Computed values

With r2SCAN, we obtain for AgCuVO4 [No. 62] a hole effective mass along a of 4.1 m_e, a m_h* along b of 8.5 m_e and a hole effective mass along c of 8.5 m_e.